Calculated properties

rhombohedral Al2Mo4W (R3m, #160) was studied in DFT-PBEsol, where its average DOS within approximately ±0.4 eV of the Fermi level equals 0.822 states/eV per atom and its alloy formation enthalpy from the R-3m parent compounds Al2W5 and Al2Mo5 equals -19.20 meV atom⁻¹.